Computed values

bare α-Al2O3(0001), O atom (in C5H7O2; bonded to C, and to Al of the surface; accepting an H bond from O; one of 2 alike) of reacted acetylacetone (enol) (split into C5H7O2 (on Al) and H (on O)), coverage 0.73 per nm²; PBEsol ΔSCF on r²SCAN+rVV10 geometries (remark: not checked against measurements; other products may be lower); O 1s BE shift (ref. C-bonded O in Hacac gas): 0.16 eV
Mo₂N (I4₁/amd, tetragonal), unsupported (101) film with a thickness of 0.37 nm, made, conduction along [11̄1̄] at 300 K, slab of 6 atomic layers cleaved to leave Mo 0.94 Å above the underlying Mo/N plane on each face; RPBE on rescaled r²SCAN geometries (remark: not checked against measurements); ballistic conductance per unit width G/W: 4.62 G₀/nm; ballistic conductance per unit area: 0.949 ×10¹⁵ S/m²; ballistic G/A as a fraction of the bulk value: 1.06; σ/σ_bulk (same constant τ): 0.934; majority-spin ballistic conductance fraction G_maj/(G_maj + G_min): 51 %
CuAu-I ordered InGaAs2 (P-4m2), vacancy of Ga next to interstitial H, an ordered alloy, in its lowest form at each charge; HSE06 hybrid DFT (remark: not checked against measurements); relaxation volume in charge state -2 with the Fermi level at the valence band maximum: -6.3 Å3; relaxation volume of the defect with charge -2, electron chemical potential at the CBM: -39.4 Å3; change in formation energy per unit tensile biaxial strain in the (001) plane for charge state -2 with the Fermi level at the valence band maximum: 63 meV/%; formation energy change per unit tensile strain under uniaxial stress along [100] (tetragonal axes), lowest value over orientations, q = -2, EF at the valence band maximum: 30 meV/%; max ∂E_form/∂ε for uniaxial stress along tetragonal [100], tension positive, maximum taken over orientations, charge state q = -2, εF = VBM: 32 meV/%
germanium-substituted P21/c ZrO₂ (6.25% of cation sites) with the dopants filling adjacent cation planes in turn, the planes stacked along the polar phase's b axis, fully relaxed Zr₃₀Ge₂O₆₄ supercell; HSE06 on r²SCAN+rVV10 geometries (remark: not checked against measurements); calculated band-gap energy (counting any defect levels): 5.23 eV
Ru adatom on monolayer 1H-MoS₂ (free-standing, one S vacancy in the upper face) under 6% biaxial tension, TS for passing through the sheet; r²SCAN+rVV10; z coordinate relative to the sheet's mid-plane: -0.11 Å; QTAIM charge of Ru: 0.28 e; Hirshfeld-partitioned spin magnetization on Ru: 0.06 μB; M_tot: 2 μB; nearest-neighbour Ru–S distance: 2.18 Å; nearest-neighbour Ru–Mo distance: 2.48 Å
methylated amorphous SiO2 (a model of SiOCH), with 2.8 Si-CH3 and 1.4 OH per nm², reaction O-H* + HfCl4 → O-HfCl3* + HCl at a full inhibitor layer of (dimethylamino)trimethylsilane (bound by SiMe3(NMe2) + H* → SiC3H9* + C2H7N; 0.7 per nm²), 1.45 nm² cell, gas at 10 Pa; transition-state theory on r²SCAN+rVV10 (remark: not checked against measurements; one patch of a glass that a learned potential made; the slab may have a lower form; with estimated vibrations); Arrhenius parameter Ea for the rate constant from the adsorbed state at 250 °C: 0.55 eV; log10(ν / s⁻¹) of the reaction out of the adsorbed state at 250 °C: 12.7; log10 of the rate constant from the adsorbed state in s⁻¹ at 250 °C: 7.4; log10 kr (reverse reaction, kr in s⁻¹) at 250 °C: 9.6; Ea for desorption of the gaseous product (Arrhenius, 250 °C): 0.26 eV; log10 of the pre-exponential of the product desorption step in s⁻¹ at 250 °C: 14.0
m-ZrO₂ (111) slab in vacuum (P21/c, 5 cation layers), surface loading of 3 HCl for every 49 Å² of each face; one-shot HSE06 on r²SCAN+rVV10 orbitals and geometries (remark: this method missed its lab check; sensitive to the arrangement of H; the k-mesh can miss a band edge); ionization energy from the bulk VBM averaged over both surfaces: 9.07 eV
reaction AlH3(N(CH3)3)* → AlH3* + N(CH3)3* on Ir(111) precovered with 11.6 F per nm², surface cell area 1.03 nm²; harmonic transition-state theory on RPBE//rev-vdW-DF2 (remark: it may split as it lands; only an estimate, as no saddle converged; may be too fast, as any rise to the separated fragments isn't counted); log10(kf/s⁻¹) at 200 °C: -8.8; log10(kf/s⁻¹) at 300 °C: -4.8; log10(kf/s⁻¹) at 400 °C: -2.0
aqueous [Y(NO₃)(H₂O)₇]²⁺ ion, dodecahedral, singlet, ligand bound by 1 O; ligand, in any protonation state: nitrate; ωB97M-V/SMD//B3LYP-D4 with 12 explicit outer waters; Σq_IAO(outer H2O): 0.71 e
TiN(111) covered by 2/3 ML O + 1/3 ML OH, both on the N sites that continue the bulk lattice, F atom (bonded to Ti of the surface; accepting an H bond from O) of reacted ClF3 (split into Cl (on Ti), 2 × F (on Ti) and HF (with H from the slab, with no bond to the surface)), coverage 1.08 × 10¹⁴ cm⁻²; RPBE ΔSCF on r²SCAN+rVV10 geometries (remark: its lab check passed, but had no case like this; an idealized termination; other products may be lower); binding energy Eb of the fluorine 1s level with respect to the Fermi energy after calibration to one experimental line: 684.43 eV
gas-phase electron-impact dissociative ionization BCl(PH₃) + e⁻ → PH₃⁺ + BCl + 2e⁻; ωB97M-V//ωB97X-D3(BJ) (remark: not checked against measurements; a ground state's spin is unsure; the neutral has a lower form); thermochemical threshold at 0 K: 9.86 eV
rutile O₂Ti (P4₂/mnm, tetragonal), P incorporated on the Ti sublattice; HSE06 hybrid DFT (remark: a further charge may be stable; this method missed its lab check); most positive thermodynamically stable charge state: 1 e; lowest stable charge state: 0.00 e
the reaction NH3* → NH2* + H* on Si-terminated C49-TiSi2(021) (axes a < c < b); RPBE//rev-vdW-DF2 (remark: not checked against measurements); reaction energy relative to isolated adsorbed species, without coadsorbate interactions: -0.88 eV
amorphous multicomponent oxide with In, Ga and Zn cations in a mole ratio of 1:1:2, In atom (bonded to 6 O; 3.46 Å from the defect) at interstitial H (charge -1; as H on metal; nearest metals Zn at 1.7 Å, In at 1.9 Å, Zn at 2.7 Å, Ga at 2.9 Å and Zn at 3.4 Å); r2SCAN meta-GGA (remark: not checked against measurements; a learned potential made the glass; usually not the lowest form at this charge; includes a lasting rearrangement of the glass; without the cell's charged background, about 0.2 eV higher per unit of positive charge; with the core hole its sign may differ); initial-state contribution to the In 1s binding energy shift from the average over In atoms in the defect-free film: -0.18 eV; initial-state contribution to the In 1s binding energy shift, referenced to the same atom with no defect present: 0.10 eV
gas-phase reaction [Sn(NEt2)2]2 → 2 Sn(NEt2)2; ωB97M-V//PBE0-D3(BJ) (remark: not checked against measurements); ΔH_diss(298 K): 137.8 kJ mol⁻¹; reaction Gibbs free energy at 298 K and 1 bar: 69 kJ mol⁻¹; reaction Gibbs free energy at 500 K and 1 bar: 23 kJ mol⁻¹; reaction Gibbs free energy at 700 K and 1 bar: -21 kJ mol⁻¹
low-density a-InGaZnO₄ (ρ = 5.53 g/cm³), In atom (bonded to 5 O and 1 H; to 6 O without the defect; 2.00 Å from the defect) at interstitial H (charge -1; as H on metal; nearest metals In at 2.0 Å, In at 2.0 Å, Zn at 2.4 Å, Zn at 2.9 Å and In at 3.1 Å); LAK on r²SCAN geometries (remark: such values missed their lab check, which had only other elements; a learned potential made the glass; usually not the lowest form at this charge); QCC C_Q for In-115: -198 MHz
layered Ruddlesden-Popper perovskite Ca₃Zr₂O₇, stress-free, space group Cmc21, the ideal Ruddlesden-Popper cell's axes a ≤ b, single domain at 0 K and fixed strain; DFT-LDA (remark: not checked against measurements); large-signal εr (E ∥ b, ±1 MV/cm): 24.5; b-axis induced polarization at E = 1 MV/cm (stiffer bias polarity): 2.06 μC/cm²; volumetric capacitive energy density at 1 MV cm⁻¹ along b, for the field sign giving the smaller induced polarization: 1.03 J/cm³; b-axis polarization induced by a 1 MV/cm field of the softer polarity: 2.10 μC/cm²; b-axis energy storage density (ESD) at 1 MV/cm in the softer sense: 1.05 J/cm³
bare Mo(110) surface, reaction HfCp(OMe)3 → Hf(OMe)3* + C5H5* (HfCp(OMe)3 = (cyclopentadienyl)trimethoxohafnium), surface cell area 1.12 nm², p = 10 Pa; transition-state theory on rev-vdW-DF2//r²SCAN+rVV10 (remark: this method missed its lab check on sticking probabilities; crowded by its periodic images; from a constrained structure, not a true saddle; the product can fall back, so it assumes a further step that takes 1 s; with estimated vibrations); log10 of the net rate per site in s⁻¹ at 150 °C, for this reaction in the absence of competing ones: 3.0; log10 of the net rate per site in s⁻¹ at 250 °C, for this reaction in the absence of competing ones: 3.9; log10 of the net rate per site in s⁻¹ at 350 °C, for this reaction in the absence of competing ones: 3.5; log10 of the net rate per site in s⁻¹ at 450 °C, for this reaction in the absence of competing ones: 3.0
baddeleyite-type HfO₂, complex formed by Si incorporated on the Hf sublattice and Ca incorporated on the Hf sublattice, charge -2, C1 symmetry, local vibrational mode: the highest of 2, mainly a stretch of O-Si; HSE06 at r²SCAN's lattice (remark: its lab check passed, but had no case like this; the structure may be metastable in r2SCAN); vibrational frequency in the harmonic approximation: 990 cm^-1
dissociation of adsorbed SiHCl₂ into adsorbed SiHCl and Cl on Mo/Si-terminated tetragonal MoSi₂(110); harmonic transition-state theory on optB88-vdW//rev-vdW-DF2 (remark: the same calculation in rev-vdW-DF2 missed its lab check on barriers); log10(kf/s⁻¹) at 200 °C: 12.3; log10(kf/s⁻¹) at 300 °C: 12.5; log10(kf/s⁻¹) at 400 °C: 12.6; log10 kb (s⁻¹ per site, unit coverages) at 300 °C: 9.7
amorphous In-Ga-Zn oxide (In:Ga:Zn = 1:3:6), O atom (bonded to 2 Ga and 2 Zn; 3.11 Å from the defect) at an O vacancy (charge 0; the missing O was bonded to 1 In and 2 Zn; nearest metals Zn at 1.6 Å, Zn at 1.7 Å, In at 1.9 Å, Zn at 3.0 Å and Zn at 3.0 Å); r2SCAN meta-GGA (remark: not checked against measurements; a learned potential made the glass; with the core hole its sign may differ); initial-state contribution to the O 1s binding energy shift from the average over O atoms in the defect-free film: 0.54 eV; initial-state contribution to the O 1s binding energy shift, referenced to the same atom with no defect present: 0.01 eV
non-crystalline SiOCN with 11 atom % H (represented by Si₄₀O₄₀N₁₈C₁₀H₁₄), reaction Si-N + H2 → Si-H + H-N of one molecule with one Si-N bond, at one 1.74 Å bond picked for a low transition state, with the attacked Si bonded to 1 O, 1 N and 2 C, and the leaving N to 1 H and 2 Si at angles of 113° and 121° to the bond; r²SCAN on r²SCAN+rVV10 geometries (remark: barely checked against measurements; the glass is a bond-switching model; probably about 0.2 eV too low, to judge by coupled cluster on molecules; the highest of 2 saddles); energy of the transition state with respect to the separated reactants (free molecule and glass): 1.86 eV; activation energy Ea from the lowest-energy pre-reaction state at the bond: 1.90 eV
beta-N₄Si₃, Cr incorporated on the Si sublattice, total magnetic moment 1 μB for q = +1 and 2 μB for q = 0; r²SCAN + one-dimensional multiphonon theory with HSE06 coupling (remark: from an extrapolated curve; such values missed their lab check badly, and real capture can be far faster); hole-capture cross section of the 0 charge state at 300 K, direct multiphonon process: 2.3e-17 cm²
isolated neutral F–Sr atom pair, lowest electronic state found, relative to the separated-atom limit; scalar-relativistic MP2 (remark: not checked against measurements); V(r = 1.6 Å): -2.175 eV; V(r = 1.8 Å): -4.853 eV